DFT results

Compound & Space group & System & Theory & Remark & ZPL energy for electron capture by the -1 charge state [eV] & d_FC (electron capture, initial charge state -1) [eV] & Average phonon energy ⟨ħω⟩ for electron trapping at a defect of charge -1 [meV] & Lower-bound estimate of the Huang–Rhys parameter S for electron trapping in charge state -1 & Classical barrier for nonradiative electron capture in the -1 charge state [eV] & Photoluminescence peak energy for radiative recombination of a conduction-band electron with the defect in charge state -1 [eV] \\
\hline
Mg2Cd2Te3Se & C2 & Mg vacancy & r²SCAN+rVV10 with HSE06 band edges & further charges may be stable & 1.10 & 0.41 & 16 & 26.0 & 0.29 & 0.69 \\